Relaxed structures from a DFT study of interstitial Co in GaAl3P4 (P-43m)

They can include metastable forms and reference structures, such as a clean host or a free molecule. Learned potentials proposed many of the starting structures, and made any amorphous part.

A periodic cell (Al18CoGa6P24, charge -1), relaxed in r2SCAN with forces of up to 0.12 eV/Å left:
49
Lattice="-5.4726 -5.4726 5.4726 -5.4726 5.4726 5.4726 -5.4726 0 -10.9453" pbc="T T T"
Al -8.183 -0.025 -8.232
P -6.806 1.354 -6.882
Al -8.227 -2.775 -5.502
Ga -10.9 -0.036 -5.512
Ga -5.454 -0.021 -5.506
Al -8.179 2.708 -5.505
P -9.534 -4.138 -4.109
P -6.825 -1.396 -4.14
P -9.545 1.341 -4.13
P -4.074 1.339 -4.133
P -12.281 4.093 -4.133
Al -10.913 -2.758 -2.802
Al -13.644 -0.03 -2.772
Al -8.179 -0.028 -2.764
Al -2.708 -0.04 -2.76
Al -10.929 2.707 -2.769
P -15.016 -1.385 -1.395
P -9.548 -1.398 -1.405
P -4.081 -1.408 -1.391
P -12.3 1.345 -1.392
P -6.805 1.338 -1.393
P -9.554 4.068 -1.393
Al -8.178 -2.756 -0.021
Ga -10.919 -0.026 -0.038
Ga -5.436 -0.028 -0.009
Al -8.179 2.704 -0.026
P -12.279 -1.402 1.342
P -9.552 1.341 1.345
P -4.059 1.353 1.34
P -6.807 4.07 1.338
P -6.805 -1.401 1.36
Al -10.904 -2.762 2.716
Al -13.661 -0.036 2.703
Al -8.178 -0.029 2.713
Al -10.932 2.712 2.706
Al -5.433 2.709 2.713
Al -5.449 -2.771 2.759
P -6.843 -4.146 4.061
P -9.538 -1.394 4.086
P -4.055 -1.393 4.056
P -12.292 1.342 4.079
P -6.813 1.342 4.078
Al -8.139 -2.763 5.445
Co -5.431 -2.775 5.408
Ga -10.909 -0.019 5.451
Al -8.176 2.708 5.459
P -6.82 -1.389 6.819
P -9.555 1.349 6.83
Ga -10.916 0 10.909

A periodic cell (Al18CoGa6P24, charge +3, atomic moments summing to 3.1 μB), relaxed in r2SCAN:
49
Lattice="-5.4726 -5.4726 5.4726 -5.4726 5.4726 5.4726 -5.4726 0 -10.9453" pbc="T T T"
P -6.849 -1.363 -9.556
P -6.882 1.352 -6.828
Al -8.223 -2.735 -5.573
Ga -5.413 0.065 -5.537
Al -8.236 2.739 -5.476
P -9.566 -4.085 -4.078
P -6.85 -1.394 -4.087
P -9.599 1.37 -4.119
P -4.114 1.352 -4.079
Al -10.952 2.735 -2.75
Al -11.06 -2.734 -2.738
Co -8.212 -2.724 -2.737
Al -2.72 -0.007 -2.725
Al -8.209 0.101 -2.74
Al -5.469 2.736 -2.722
P -6.856 -4.086 -1.393
P -9.57 -1.395 -1.386
P -4.083 -1.358 -1.351
P -12.31 1.353 -1.392
P -6.823 1.369 -1.354
P -9.593 4.074 -1.354
Ga -5.46 -0.006 0.007
Al -8.185 2.737 0.004
Al -8.198 -2.741 0.1
Ga -11.004 0.065 0.061
P -12.302 -1.397 1.354
P -6.822 -1.36 1.376
P -9.54 1.354 1.356
P -4.112 1.371 1.366
P -6.846 4.109 1.372
Al -5.474 -2.745 2.734
Al -13.684 -0.099 2.738
Al -8.186 -0.001 2.746
Al -2.764 -0.001 2.725
Al -10.836 2.739 2.736
Al -5.476 2.725 2.735
P -6.846 -4.083 4.107
P -9.569 -1.365 4.083
P -4.127 -1.36 4.094
P -6.839 1.372 4.106
Ga -5.557 5.4 5.399
Al -8.229 -2.743 5.478
Ga -10.861 -0.072 5.541
Ga -5.489 -0.002 5.46
Al -8.191 2.731 5.469
P -6.864 -1.356 6.822
P -9.574 1.388 6.837
Al -8.227 -0.006 8.197
P -9.575 -1.366 9.571

A periodic cell (Al18CoGa6P24, charge +2, atomic moments summing to 2.5 μB), relaxed in r2SCAN:
49
Lattice="-5.4726 -5.4726 5.4726 -5.4726 5.4726 5.4726 -5.4726 0 -10.9453" pbc="T T T"
P -6.827 1.344 -6.858
Al -8.208 -2.648 -5.476
Ga -5.467 -0.003 -5.464
Al -8.208 2.645 -5.475
P -9.574 -4.119 -4.113
P -6.828 -1.36 -4.094
P -9.588 1.343 -4.092
Al -10.911 2.77 -2.772
Al -10.977 -2.703 -2.708
Al -5.469 -2.735 -2.732
Al -8.186 0.009 -2.734
Al -2.754 0 -2.743
Al -5.43 2.703 -2.699
P -6.827 -4.094 -1.355
P -15.04 -1.358 -1.357
P -9.54 -1.388 -1.389
P -4.107 -1.365 -1.377
P -12.315 1.355 -1.365
P -6.839 1.375 -1.366
P -9.583 4.086 -1.349
Al -8.19 -2.737 0.015
Co -13.679 0.002 -0.003
Ga -10.816 0 -0.004
Ga -5.471 -0.009 -0.004
Ga -0.126 -0.001 -0.006
Al -8.186 2.737 0.008
P -9.58 -4.097 1.355
P -12.32 -1.36 1.351
P -6.836 -1.363 1.37
P -1.403 -1.387 1.382
P -9.552 1.386 1.383
P -4.104 1.374 1.361
P -6.839 4.12 1.373
Al -5.475 -2.734 2.725
Al -8.19 0 2.735
Al -2.756 0.009 2.729
Al -5.512 2.702 2.694
Al -13.679 0.002 2.826
P -6.865 -4.087 4.082
P -9.574 -1.353 4.095
P -4.115 -1.361 4.088
P -6.838 1.375 4.112
Al -8.228 -2.737 5.46
Ga -10.944 -0.011 5.469
Ga -5.476 -0.002 5.457
Al -8.226 2.735 5.453
P -6.832 -1.386 6.816
P -9.589 1.378 6.823
Al -8.209 0.003 8.113

A periodic cell (Al18CoGa6P24, charge +1, atomic moments summing to 1.9 μB), relaxed in r2SCAN:
49
Lattice="-5.4726 -5.4726 5.4726 -5.4726 5.4726 5.4726 -5.4726 0 -10.9453" pbc="T T T"
P -6.86 1.363 -6.833
Al -8.226 -2.742 -5.496
Ga -5.432 0.021 -5.518
Al -8.219 2.738 -5.467
P -9.615 -4.126 -4.126
P -6.839 -1.343 -4.103
P -9.596 1.378 -4.113
P -4.112 1.362 -4.094
Al -10.999 -2.756 -2.758
Co -8.212 -2.728 -2.735
Al -2.733 0 -2.735
Al -8.2 0.072 -2.747
Al -10.951 2.739 -2.74
Al -5.477 2.735 -2.732
P -9.57 -1.373 -1.379
P -4.094 -1.362 -1.366
P -12.317 1.369 -1.371
P -6.832 1.377 -1.353
P -9.568 4.096 -1.377
Ga -10.976 0.022 0.027
Ga -5.469 -0.008 0.001
Al -8.205 2.738 0.003
Al -8.188 -2.748 0.056
P -12.316 -1.373 1.37
P -6.837 -1.357 1.381
P -1.38 -1.373 1.377
P -9.571 1.368 1.368
P -4.107 1.365 1.364
P -6.847 4.098 1.375
Al -5.473 -2.737 2.738
Al -13.686 -0.011 2.728
Al -8.204 0.007 2.743
Al -2.749 0.001 2.733
Al -5.474 2.723 2.733
Al -10.91 2.736 2.75
P -6.844 -4.098 4.101
P -9.564 -1.383 4.09
P -4.108 -1.368 4.102
P -12.293 1.365 4.137
P -6.842 1.371 4.108
P -4.095 4.092 4.088
Ga -5.52 5.41 5.415
Al -8.211 -2.744 5.477
Ga -10.895 -0.061 5.506
Ga -5.478 -0.006 5.466
Al -8.21 2.732 5.469
P -6.854 -1.361 6.836
P -9.579 1.375 6.841
Al -8.215 0.004 8.205

A periodic cell (Al36CoGa12P48, charge +1, atomic moments summing to 1.9 μB), relaxed in r2SCAN:
97
Lattice="5.4726 10.9453 5.4726 5.4726 5.4726 -10.9453 -5.4726 10.9453 -5.4726" pbc="T T T"
Al 0.002 13.689 -13.673
P 1.372 15.05 -12.309
Ga 5.456 16.399 -10.951
Al 2.746 8.217 -10.944
Ga 0.004 10.945 -10.94
Al -2.735 13.668 -10.934
Al 2.734 13.674 -10.945
Ga 0.002 16.418 -10.944
Al 2.739 19.145 -10.947
P 4.11 9.578 -9.575
P 1.373 12.31 -9.575
P -1.363 15.043 -9.578
P 4.101 15.038 -9.574
P 1.374 17.784 -9.574
P 4.116 20.513 -9.585
P 6.841 23.262 -9.566
P 6.805 17.741 -9.531
Al 5.475 8.201 -8.213
Al -2.727 10.935 -8.2
Al 2.736 10.939 -8.209
Al 0.006 13.671 -8.207
Al 5.473 13.674 -8.207
Al 2.736 16.408 -8.21
Al 8.22 16.398 -8.187
Al 0.007 19.15 -8.211
Al 5.466 19.158 -8.189
Al 2.762 21.869 -8.2
P 4.101 6.837 -6.846
P 1.365 9.571 -6.842
P 6.845 9.565 -6.846
P -1.367 12.311 -6.842
P 4.099 12.315 -6.838
P 1.374 15.044 -6.837
P 6.836 15.041 -6.831
P 4.101 17.778 -6.837
P 1.365 20.527 -6.842
P 6.848 20.524 -6.842
P 4.105 23.263 -6.842
Al 2.755 8.223 -5.483
Ga -5.466 10.945 -5.47
Ga -0.001 10.94 -5.475
Ga 5.468 10.926 -5.492
Al -2.733 13.671 -5.469
Al 2.733 13.672 -5.46
Al 8.232 13.686 -5.483
Ga -0.015 16.405 -5.489
Ga 5.484 16.424 -5.457
Al 2.748 19.167 -5.484
Ga 0.074 5.546 -5.396
P 1.412 6.876 -4.061
P -1.368 9.571 -4.11
P 4.109 9.582 -4.096
P -4.1 12.309 -4.102
P 1.37 12.311 -4.104
P 6.892 12.266 -4.145
P -1.363 15.044 -4.101
P 4.108 15.046 -4.058
P 9.577 15.051 -4.098
P 1.331 17.824 -4.144
P 6.853 17.79 -4.106
P 4.109 20.516 -4.098
Al 5.558 13.605 -2.809
Al 2.67 16.487 -2.803
Al 0.014 2.722 -2.734
Al 2.756 5.449 -2.718
Al -0.009 8.225 -2.718
Al -2.735 10.938 -2.738
Al 2.735 10.957 -2.741
Al 0.012 13.672 -2.742
Al -2.736 16.408 -2.739
Al 8.203 16.42 -2.741
Al 5.486 19.143 -2.745
Al -0.009 19.166 -2.727
P 1.369 4.098 -1.364
P -1.371 6.837 -1.373
P 4.102 6.848 -1.373
P 1.38 9.584 -1.366
P -1.363 12.315 -1.375
P 4.107 12.361 -1.369
P 1.414 15.045 -1.368
Co 4.13 15.042 -1.366
P 6.819 15.038 -1.37
P -1.363 17.777 -1.374
P 4.099 17.764 -1.376
P 1.376 20.514 -1.365
Ga 0.003 5.473 0.002
Al 2.736 8.206 0.005
Ga 5.485 10.959 0.011
Ga 0.016 16.424 0.009
Al 2.729 19.143 0.012
Al 2.669 13.61 0.08
P 4.105 15.039 1.348
P 1.373 6.84 1.373
P 4.106 9.582 1.363
P 6.853 12.31 1.379
Al 2.732 16.421 2.731
P 4.104 12.318 4.104

A periodic cell (Al36CoGa12P48, charge -1), relaxed in r2SCAN:
97
Lattice="5.4726 10.9453 5.4726 5.4726 5.4726 -10.9453 -5.4726 10.9453 -5.4726" pbc="T T T"
Al 0.01 13.693 -13.677
Al 2.734 16.469 -13.681
Co 2.721 19.1 -13.683
P 1.374 15.067 -12.318
Al 2.734 13.692 -10.953
Al 2.735 19.146 -10.986
Al 2.752 8.214 -10.936
Ga 0.003 10.948 -10.947
Al -2.734 13.68 -10.943
Ga -0.002 16.415 -10.943
P 4.125 9.575 -9.568
P 1.374 12.318 -9.577
P -1.37 15.045 -9.571
P 4.109 15.038 -9.569
P 1.371 17.791 -9.59
P 4.099 20.517 -9.594
Al 2.751 5.477 -8.206
Al 0.003 8.208 -8.208
Al 5.52 8.202 -8.206
Al -2.732 10.95 -8.195
Al 2.747 10.939 -8.214
Al 0 13.676 -8.202
Al 5.476 13.667 -8.207
Al 2.736 16.421 -8.225
Al 0.004 19.152 -8.222
Al 5.47 19.159 -8.221
Al 2.743 21.881 -8.218
P 1.374 15.054 -6.851
P 4.116 6.847 -6.844
P 1.377 9.574 -6.846
P 6.841 9.588 -6.837
P -1.367 12.32 -6.831
P 4.098 12.316 -6.838
P 6.843 15.043 -6.842
P 4.103 17.791 -6.85
P 1.368 20.522 -6.845
P 6.844 20.516 -6.84
P 4.102 23.262 -6.849
Ga -0.001 5.476 -5.471
Al -2.73 8.222 -5.463
Al 2.745 8.204 -5.476
Ga 0.003 10.941 -5.474
Ga 5.468 10.939 -5.47
Al 2.724 13.679 -5.469
Al 8.208 13.665 -5.475
Ga 0.002 16.412 -5.477
Ga 5.473 16.418 -5.475
Al 2.74 19.157 -5.473
Al -2.733 13.676 -5.432
P 1.371 6.845 -4.101
P -1.374 9.597 -4.097
P 4.095 9.58 -4.099
P -4.119 12.31 -4.124
P 1.356 12.318 -4.102
P 6.839 12.311 -4.098
P 4.101 15.049 -4.105
P 9.569 15.039 -4.107
P -1.366 15.061 -4.108
P 1.375 17.784 -4.109
P 6.847 17.786 -4.104
P 4.105 20.527 -4.101
Al 0.011 2.741 -2.723
Al -2.734 5.469 -2.736
Al 2.734 5.467 -2.73
Al -0.005 8.22 -2.742
Al 2.722 10.948 -2.737
Al -0.043 13.674 -2.739
Al 5.473 13.684 -2.734
Al -2.736 16.383 -2.736
Al 2.727 16.409 -2.732
Al -0.001 19.138 -2.738
P 1.379 4.104 -1.353
P -1.372 6.849 -1.375
P 4.108 6.843 -1.374
P 1.378 9.565 -1.366
P -1.355 12.311 -1.356
P 4.096 12.319 -1.371
P 1.351 15.045 -1.376
P 6.845 15.054 -1.369
P -1.373 17.777 -1.375
P 4.096 17.79 -1.372
P 1.367 20.512 -1.377
Ga 0 5.476 -0.001
Al 2.738 8.193 0.002
Ga 0.004 10.931 0.003
Ga 5.47 10.945 0
Al 2.724 13.686 -0.004
Ga 0.002 16.42 0.001
Ga -0.003 21.88 -0.003
P 1.374 6.832 1.375
P 4.104 9.57 1.369
P 1.372 12.311 1.371
P 6.843 12.313 1.373
P 4.107 15.043 1.369
P 1.375 17.793 1.373
Al 2.737 10.942 2.736
P 4.101 12.313 4.099

A periodic cell (Al36CoGa12P48, atomic moments summing to 1.1 μB), relaxed in r2SCAN:
97
Lattice="5.4726 10.9453 5.4726 5.4726 5.4726 -10.9453 -5.4726 10.9453 -5.4726" pbc="T T T"
P 1.356 17.776 -15.03
Al 0.003 13.68 -13.68
P 1.367 15.047 -12.313
P 4.078 17.771 -12.303
P 4.096 23.248 -12.319
Ga 0.006 16.426 -10.951
Al 2.739 8.213 -10.943
Ga 0.002 10.947 -10.946
Al -2.733 13.683 -10.942
Al 2.733 13.679 -10.946
Al 2.745 19.17 -10.925
P 4.108 9.585 -9.585
P 1.364 12.318 -9.57
P 6.845 12.3 -9.564
P 4.107 15.044 -9.581
P -1.363 15.058 -9.583
P 1.374 17.789 -9.57
P 4.114 20.527 -9.574
Al 0.002 8.207 -8.208
Al 5.46 8.221 -8.215
Al -2.738 10.943 -8.205
Al 2.739 10.943 -8.216
Al -0.013 13.679 -8.207
Al 5.477 13.678 -8.208
Al 2.744 16.417 -8.214
Al 5.477 19.154 -8.208
Al 2.742 21.886 -8.208
P 1.371 15.044 -6.851
P 4.099 6.842 -6.848
P 1.373 9.579 -6.848
P 6.82 9.562 -6.817
P -1.379 12.316 -6.834
P 4.091 12.326 -6.849
P 6.843 15.048 -6.843
P 4.103 17.791 -6.844
P 1.371 20.522 -6.843
P 6.844 20.523 -6.843
P 4.1 23.263 -6.843
Ga 0.001 5.474 -5.473
Al -2.729 8.208 -5.474
Al 2.738 8.208 -5.479
Ga 0.005 10.948 -5.477
Ga 5.458 10.979 -5.459
Al 2.727 13.682 -5.461
Al 8.212 13.679 -5.476
Ga 5.473 16.418 -5.472
Ga 0.035 16.462 -5.519
Al 2.744 19.161 -5.471
Al -2.733 13.686 -5.449
P 1.377 6.838 -4.104
P -1.355 9.576 -4.118
P 4.103 9.582 -4.112
P 1.361 12.315 -4.093
P 6.851 12.322 -4.094
P 4.105 15.047 -4.104
P 9.581 15.046 -4.107
P -1.334 15.08 -4.14
P 1.38 17.791 -4.098
P 6.845 17.789 -4.105
P 4.108 20.527 -4.1
Al 0.003 2.739 -2.734
Al -2.734 5.472 -2.739
Al 2.732 5.458 -2.734
Al 0.005 8.209 -2.744
Al 5.477 8.216 -2.746
Al -2.727 10.915 -2.749
Al 2.736 10.946 -2.735
Co -2.714 13.678 -2.728
Al -0.023 13.692 -2.741
Al 5.478 13.688 -2.731
Al -2.729 16.387 -2.736
Al 2.733 16.402 -2.733
Al 8.213 16.415 -2.741
Al -0.006 19.145 -2.736
P 1.369 4.099 -1.354
P -1.371 6.851 -1.379
P 4.091 6.854 -1.385
P 1.38 9.564 -1.371
P 4.106 12.317 -1.374
P 1.357 15.041 -1.367
P 6.848 15.054 -1.366
P 4.1 17.782 -1.377
P 1.37 20.511 -1.373
Ga -0.002 5.479 -0.004
Al 2.736 8.199 0.011
Ga 0.021 10.928 0.007
Ga 5.475 10.945 0
Al 2.738 13.681 -0.003
Ga 0.003 16.42 0.002
P 4.105 9.574 1.368
P 1.376 12.318 1.372
P 6.843 12.317 1.371
P 4.105 15.049 1.367
P 1.374 17.792 1.367
Al 2.739 10.941 2.736
P 4.099 12.321 4.098
Ga 5.465 10.934 5.456

A periodic cell (Al36CoGa12P48, charge +2, atomic moments summing to 2.6 μB), relaxed in r2SCAN:
97
Lattice="5.4726 10.9453 5.4726 5.4726 5.4726 -10.9453 -5.4726 10.9453 -5.4726" pbc="T T T"
P 1.354 15.03 -12.3
P 4.088 17.787 -12.318
Ga 5.463 10.947 -10.952
Ga -0.004 10.947 -10.945
Al 2.741 13.668 -10.943
Ga -0.01 16.41 -10.944
Al 2.72 19.164 -10.858
P 4.089 9.585 -9.59
P 1.37 12.315 -9.576
P 6.828 12.321 -9.586
P -1.371 15.044 -9.579
P 4.093 15.058 -9.581
P 1.353 17.77 -9.562
P 4.114 20.53 -9.565
P 6.843 23.255 -9.571
Al 5.386 8.225 -8.189
Al 2.721 10.941 -8.207
Al 0 13.682 -8.219
Al 5.474 13.699 -8.21
Al 2.739 16.419 -8.195
Al 5.473 19.149 -8.195
Al 0.006 19.163 -8.2
Al 2.735 21.888 -8.194
Al 5.466 24.612 -8.214
P -1.36 12.301 -6.857
P 4.096 12.326 -6.861
P 9.56 17.803 -6.856
P 4.086 6.824 -6.837
P 1.364 9.572 -6.843
P 6.829 9.575 -6.845
P 1.362 15.039 -6.831
P 6.839 15.051 -6.84
P 4.101 17.785 -6.838
P 1.367 20.521 -6.835
P 6.834 20.525 -6.839
P 4.099 23.261 -6.842
Al -2.722 13.691 -5.556
Ga -0.001 5.475 -5.475
Al 2.728 8.209 -5.475
Ga 0.002 10.938 -5.478
Al 2.743 13.687 -5.462
Al 8.209 13.695 -5.473
Ga 5.472 16.42 -5.469
Ga 10.886 16.396 -5.52
Ga 0.054 16.5 -5.52
Al 2.742 19.158 -5.473
Al 8.189 19.151 -5.475
Ga 5.43 11.025 -5.423
P 1.372 6.841 -4.104
P -1.353 9.557 -4.115
P 4.115 9.566 -4.113
P -4.094 12.31 -4.095
P 1.381 12.294 -4.11
P 6.859 12.326 -4.094
P -1.36 15.047 -4.107
P 4.107 15.049 -4.103
P 9.576 15.054 -4.096
P 1.377 17.798 -4.081
P 6.837 17.788 -4.102
P 4.103 20.522 -4.106
Al 2.738 5.469 -2.751
Al 0.087 13.701 -2.756
Al 2.732 21.886 -2.752
Al 0.005 8.193 -2.732
Al -2.745 10.846 -2.744
Al 2.756 10.943 -2.733
Co -2.728 13.671 -2.731
Al 5.47 13.686 -2.729
Al 2.75 16.414 -2.733
Al 8.188 16.41 -2.74
Al 0 19.171 -2.731
Al 5.466 19.153 -2.74
P 1.357 4.114 -1.379
P -1.375 6.838 -1.376
P 4.085 6.852 -1.375
P 1.375 9.576 -1.38
P 4.107 12.314 -1.369
P 6.836 15.047 -1.367
P 1.382 15.055 -1.352
P -1.359 17.794 -1.359
P 4.103 17.79 -1.371
P 1.375 20.533 -1.36
Al 2.738 8.221 0.006
Ga 0.053 10.917 0.037
Ga 5.475 10.948 0.003
Al 2.753 13.677 0.007
Al 8.204 13.68 -0.005
Ga 0.006 16.419 0.007
Al 2.73 19.14 -0.001
P 4.106 9.578 1.369
P 1.376 12.323 1.377
P 6.843 12.317 1.367
P 4.109 15.052 1.366
Al 2.739 5.548 2.734
Al 2.735 10.934 2.736
Al 5.471 13.678 2.722
Al 2.734 16.404 2.736

A periodic cell (Al18CoGa6P24, charge +1, atomic moments summing to 1.9 μB), relaxed in r2SCAN with forces of up to 0.26 eV/Å left:
49
Lattice="-5.4726 -5.4726 5.4726 -5.4726 5.4726 5.4726 -5.4726 0 -10.9453" pbc="T T T"
Al -8.17 -0.032 -8.18
P -9.551 -1.382 -6.824
P -6.822 1.358 -6.826
P -9.543 4.092 -6.812
Al -8.187 -2.753 -5.454
Ga -5.462 -0.022 -5.463
Ga -10.914 -0.023 -5.448
Al -8.183 2.717 -5.45
Ga -10.919 5.453 -5.447
P -9.553 -4.119 -4.089
P -12.278 -1.378 -4.072
P -6.824 -1.378 -4.086
P -4.087 1.349 -4.094
P -9.562 1.365 -4.088
P -12.29 4.088 -4.086
Al -10.916 -2.759 -2.718
Al -13.652 -0.019 -2.71
Al -8.231 -0.035 -2.748
Al -2.76 0.021 -2.68
Al -10.932 2.717 -2.714
Al -5.459 2.714 -2.747
P -4.075 -1.409 -1.356
P -6.825 1.319 -1.365
P -9.559 4.087 -1.355
P -9.561 -1.384 -1.344
P -12.295 1.353 -1.345
Al -8.195 -2.748 0.017
Ga -5.463 -0.081 0.003
Ga -10.937 -0.022 0.016
Al -8.238 2.7 0.009
Co -5.623 2.847 0.052
P -12.3 -1.383 1.396
P -6.82 -1.403 1.397
P -9.571 1.34 1.393
P -4.083 1.362 1.378
P -6.84 4.119 1.425
Al -8.169 -0.003 2.726
Al -10.936 2.723 2.745
Al -5.44 -2.754 2.764
Al -13.67 -0.015 2.752
Al -5.438 2.708 2.812
P -6.809 -4.124 4.121
P -9.536 -1.381 4.127
P -6.825 1.333 4.132
P -12.308 1.365 4.113
Al -8.133 -2.748 5.502
Ga -10.898 0.074 5.47
Al -8.171 2.72 5.495
P -9.533 1.365 6.873

A periodic cell (Al36CoGa12P48, atomic moments summing to 1.1 μB), relaxed in r2SCAN:
97
Lattice="5.4726 10.9453 5.4726 5.4726 5.4726 -10.9453 -5.4726 10.9453 -5.4726" pbc="T T T"
Al 2.737 16.407 -13.672
P 4.088 12.31 -12.314
P 1.356 15.048 -12.31
P 4.098 17.79 -12.309
P 4.099 23.264 -12.317
Ga -0.008 16.429 -10.952
Ga 5.475 5.478 -10.937
Al 2.74 8.208 -10.94
Ga 0.001 10.947 -10.938
Al 2.739 13.696 -10.947
Al 2.734 19.146 -10.933
Ga 5.469 21.89 -10.944
P 4.114 9.578 -9.586
P 6.828 12.316 -9.567
P -1.374 15.061 -9.591
P 4.127 15.064 -9.63
P 1.367 17.775 -9.568
P 4.101 20.521 -9.573
P 6.838 23.261 -9.574
P 1.387 12.33 -9.529
Al 0.001 8.205 -8.204
Al 5.477 8.212 -8.209
Al 2.753 10.913 -8.198
Al 8.204 10.947 -8.208
Al -0.031 13.707 -8.209
Al 5.445 13.679 -8.204
Al 2.73 16.387 -8.218
Al 8.21 16.405 -8.196
Al 0.003 19.148 -8.203
Al 5.461 19.152 -8.198
Al 2.742 21.889 -8.199
Al 8.199 21.884 -8.207
Al 5.467 24.628 -8.21
Co 2.812 13.821 -8.079
P 4.094 6.854 -6.853
P 1.36 9.57 -6.834
P 6.852 9.571 -6.839
P -1.381 12.313 -6.847
P 4.088 12.282 -6.817
P 1.319 15.041 -6.808
P 6.825 15.042 -6.843
P 4.085 17.773 -6.85
P 9.573 17.786 -6.84
P 1.367 20.524 -6.84
P 6.837 20.517 -6.833
P 4.103 23.267 -6.836
Al 2.731 2.742 -5.472
Ga 0.003 5.481 -5.467
Al -2.738 8.211 -5.467
Al 2.734 8.21 -5.466
Ga 0.003 10.956 -5.474
Al -2.737 13.682 -5.475
Al 2.748 13.699 -5.456
Al 8.206 13.685 -5.475
Ga 5.465 16.415 -5.473
Al 2.737 19.154 -5.474
Ga 5.503 10.929 -5.445
Ga -0.009 16.455 -5.434
P 1.364 6.853 -4.089
P -1.368 9.586 -4.109
P 4.106 9.574 -4.097
P -4.094 12.314 -4.094
P 1.37 12.32 -4.099
P 6.852 12.323 -4.089
P -1.37 15.051 -4.103
P 4.107 15.057 -4.095
P 9.573 15.052 -4.105
P 1.38 17.804 -4.08
P 6.837 17.79 -4.109
P 4.107 20.519 -4.102
Al 2.737 5.472 -2.737
Al -0.016 8.214 -2.728
Al 2.735 10.948 -2.74
Al 0.001 13.681 -2.738
Al 5.469 13.685 -2.732
Al 2.739 16.414 -2.728
Al 8.203 16.418 -2.739
Al -0.002 19.166 -2.725
Al 2.733 21.886 -2.738
P 1.368 4.106 -1.373
P 4.096 6.847 -1.367
P 1.367 9.578 -1.366
P 4.096 12.319 -1.369
P 1.366 15.048 -1.367
P 6.838 15.053 -1.367
P 4.099 17.791 -1.365
P 1.369 20.529 -1.361
Ga 0.002 5.475 -0.003
Al 2.725 8.207 0.011
Ga 5.468 10.946 0.002
Ga 0.056 10.998 -0.006
Al 2.746 13.695 0.004
P 4.098 9.576 1.37
P 1.395 12.336 1.395
P 6.841 12.316 1.368
P 4.109 15.058 1.374
Al 5.471 13.679 2.738

A periodic cell (Al18CoGa6P24, atomic moments summing to 1.1 μB), relaxed in r2SCAN with forces of up to 0.10 eV/Å left:
49
Lattice="-5.4726 -5.4726 5.4726 -5.4726 5.4726 5.4726 -5.4726 0 -10.9453" pbc="T T T"
P -9.542 -1.371 -6.854
P -6.874 1.332 -6.839
Al -8.213 -2.762 -5.5
Ga -5.505 -0.035 -5.481
Al -8.238 2.708 -5.483
P -9.621 -4.101 -4.127
P -6.868 -1.397 -4.104
P -9.608 1.346 -4.118
P -4.147 1.366 -4.122
Al -8.243 -0.024 -2.752
Al -2.791 -0.007 -2.769
Al -10.995 -2.76 -2.723
Al -10.976 2.706 -2.745
Al -5.514 2.723 -2.742
P -6.875 -4.117 -1.384
P -9.598 -1.397 -1.38
P -4.131 -1.383 -1.38
P -12.334 1.331 -1.383
P -6.881 1.35 -1.381
P -9.608 4.082 -1.385
Al -8.233 -2.751 -0.008
Ga -10.97 -0.032 -0.014
Ga -5.508 -0.02 -0.018
Al -8.243 2.72 -0.012
P -4.144 1.356 1.347
P -12.35 -1.388 1.356
P -6.87 -1.387 1.366
P -9.609 1.35 1.353
P -6.878 4.095 1.358
Al -5.509 -2.749 2.738
Al -13.717 -0.013 2.72
Al -8.244 -0.02 2.721
Al -2.765 0.006 2.704
Al -10.969 2.716 2.727
Al -5.507 2.724 2.717
P -6.873 -4.167 4.105
P -9.606 -1.387 4.092
P -6.898 1.376 4.075
P -4.124 4.073 4.083
Co -5.707 -2.455 5.235
Ga -5.529 0.039 5.425
Al -8.245 -2.753 5.455
Ga -10.984 -0.017 5.455
Al -8.25 2.725 5.472
Ga -5.5 5.405 5.462
P -9.624 1.353 6.829
P -6.876 4.076 6.844
P -6.879 -1.38 6.88
Al -8.257 0 8.196

A periodic cell (Al18CoGa6P24, charge +1, atomic moments summing to 1.9 μB), relaxed in r2SCAN:
49
Lattice="-5.4726 -5.4726 5.4726 -5.4726 5.4726 5.4726 -5.4726 0 -10.9453" pbc="T T T"
Al -8.179 0.009 -8.226
P -6.814 1.353 -6.832
P -9.563 4.078 -6.847
Al -8.264 -2.68 -5.549
Ga -5.462 -0.018 -5.456
Al -8.196 2.732 -5.486
P -9.517 -4.12 -4.108
P -12.293 -1.375 -4.102
P -6.825 -1.43 -4.098
P -9.554 1.362 -4.107
P -12.28 4.095 -4.101
Al -10.934 -2.763 -2.754
Al -8.176 -0.003 -2.755
Al -5.37 -2.675 -2.66
Al -13.68 -0.03 -2.73
Al -2.693 0.01 -2.744
Al -10.937 2.713 -2.735
P -9.525 -1.411 -1.413
P -6.828 1.364 -1.373
P -4.038 -1.329 -1.322
P -12.314 1.353 -1.347
P -9.596 4.054 -1.329
Ga -10.866 -0.088 -0.072
Al -8.177 -2.758 -0.007
Ga -16.379 -0.027 -0.014
Ga -5.467 0.009 0.016
Al -8.188 2.72 0.015
P -9.554 -4.112 1.362
P -12.306 -1.362 1.374
P -6.836 -1.378 1.365
Co -12.275 1.358 1.376
P -9.585 1.356 1.376
P -4.085 1.366 1.365
P -6.818 4.101 1.361
Al -5.465 -2.75 2.721
Al -10.92 -2.742 2.737
Al -8.202 -0.018 2.746
Al -5.455 2.723 2.727
Al -13.731 -0.082 2.803
P -6.802 -4.112 4.11
P -9.547 -1.398 4.1
P -4.122 -1.333 4.06
P -12.288 1.354 4.061
P -6.832 1.367 4.095
Ga -10.908 -0.03 5.45
Al -8.181 -2.752 5.476
Ga -5.472 0.007 5.473
Al -8.177 2.714 5.492
P -9.564 1.349 6.842
